DFT results

When 3L WSe2 (AbA CaC AbA) (stacking written from the bottom layer up, anion sites capitalized, field-effect doping with two symmetric gates, 300 K electronic temperature, no relaxation upon doping) is calculated with r2SCAN+rVV10 (remark: not checked against measurements), the share of the conduction electrons in layer 1 from the bottom at n2D = 1×10¹³ cm⁻² is 0.25, the share of the conduction electrons in layer 2 from the bottom at n2D = 1×10¹³ cm⁻² is 0.51, the share of the conduction electrons in layer 3 from the bottom at n2D = 1×10¹³ cm⁻² is 0.25, the share of the conduction electrons in layer 1 from the bottom at n2D = 3×10¹³ cm⁻² is 0.28, the share of the conduction electrons in layer 2 from the bottom at n2D = 3×10¹³ cm⁻² is 0.43 and the share of the conduction electrons in layer 3 from the bottom at n2D = 3×10¹³ cm⁻² is 0.28.
When a 3-layer stack of InSe in AbbA CaaC AbbA stacking (stacking written from the bottom layer up, anion sites capitalized, field-effect doping with two symmetric gates, 300 K electronic temperature, no relaxation upon doping) is calculated with r2SCAN+rVV10 (remark: not checked against measurements), the share of the conduction electrons in layer 1 from the bottom at n2D = 1×10¹³ cm⁻² is 0.31, the share of the conduction electrons in layer 2 from the bottom at n2D = 1×10¹³ cm⁻² is 0.37, the share of the conduction electrons in layer 3 from the bottom at n2D = 1×10¹³ cm⁻² is 0.31, the share of the conduction electrons in layer 1 from the bottom at n2D = 3×10¹³ cm⁻² is 0.33, the share of the conduction electrons in layer 2 from the bottom at n2D = 3×10¹³ cm⁻² is 0.33 and the share of the conduction electrons in layer 3 from the bottom at n2D = 3×10¹³ cm⁻² is 0.33.
When a 3 ML film of MoS2 with layer sequence (AbA)(BcB)(CaC) (stacking written from the bottom layer up, anion sites capitalized, field-effect doping with two symmetric gates, 300 K electronic temperature, no relaxation upon doping) is calculated with r2SCAN+rVV10 (remark: not checked against measurements), the share of the conduction electrons in layer 1 from the bottom at n2D = 1×10¹³ cm⁻² is 0.56, the share of the conduction electrons in layer 2 from the bottom at n2D = 1×10¹³ cm⁻² is 0.24, the share of the conduction electrons in layer 3 from the bottom at n2D = 1×10¹³ cm⁻² is 0.20, the share of the conduction electrons in layer 1 from the bottom at n2D = 3×10¹³ cm⁻² is 0.49, the share of the conduction electrons in layer 2 from the bottom at n2D = 3×10¹³ cm⁻² is 0.18 and the share of the conduction electrons in layer 3 from the bottom at n2D = 3×10¹³ cm⁻² is 0.33.
We ran rev-vdW-DF2 with spin-orbit coupling on 3L WS2 (AbA CaC AbA) (stacking written from the bottom layer up, anion sites capitalized, field-effect doping with two symmetric gates, 300 K electronic temperature, no relaxation upon doping) (remark: not checked against measurements) and found that its share of the conduction electrons in layer 1 from the bottom at n2D = 1×10¹³ cm⁻² is 0.24, its share of the conduction electrons in layer 2 from the bottom at n2D = 1×10¹³ cm⁻² is 0.52, its share of the conduction electrons in layer 3 from the bottom at n2D = 1×10¹³ cm⁻² is 0.24, its share of the conduction electrons in layer 1 from the bottom at n2D = 3×10¹³ cm⁻² is 0.27, its share of the conduction electrons in layer 2 from the bottom at n2D = 3×10¹³ cm⁻² is 0.45 and its share of the conduction electrons in layer 3 from the bottom at n2D = 3×10¹³ cm⁻² is 0.27.
We ran rev-vdW-DF2 on a 3-layer stack of H-MoTe2 in AbA BcB CaC stacking (stacking written from the bottom layer up, anion sites capitalized, field-effect doping with two symmetric gates, 300 K electronic temperature, no relaxation upon doping) (remark: not checked against measurements) and found that its share of the conduction electrons in layer 1 from the bottom at n2D = 1×10¹³ cm⁻² is 0.40, its share of the conduction electrons in layer 2 from the bottom at n2D = 1×10¹³ cm⁻² is 0.43, its share of the conduction electrons in layer 3 from the bottom at n2D = 1×10¹³ cm⁻² is 0.17, its share of the conduction electrons in layer 1 from the bottom at n2D = 3×10¹³ cm⁻² is 0.39, its share of the conduction electrons in layer 2 from the bottom at n2D = 3×10¹³ cm⁻² is 0.40 and its share of the conduction electrons in layer 3 from the bottom at n2D = 3×10¹³ cm⁻² is 0.21.